crystal; space group; case; method; remark; result
In3GaAs4; R3m; +1.6% isotropic strain within the (0001) plane; DFT (PBEsol); -; volume 27.4 Å³ per atom
Cr2CN; P4/mmm; -; SevenNet-l3i5 (machine-learned potential); not the ground state; lowest optical phonon at the zone centre (negative if imaginary) -244.9 cm⁻¹
HfSSe; P2_1/m; +1.6% axial strain in the [001] direction; r2SCAN+rVV10; -; volume 24.1 Å³ per atom
BaZn2PAs; P4mm; -; HSE06 hybrid DFT; -; calculated smallest direct gap 0.714 eV
Gd2Mn3Fe12Cu2; R-3m; -; PBE+U; -; largest spin moment on one atom 7.000 μB
P2S3; C2/m; -; PBE+D3(BJ); -; volume 18.7 Å³ per atom
W4S3Se5; P3m1; -; GFN1-xTB (tight binding); -; hole mass (harmonic mean over directions) 0.727 m_e
MgHg4O5; R3m; -; MACE-MPA-0 (machine-learned potential); -; volume 17.2 Å³ per atom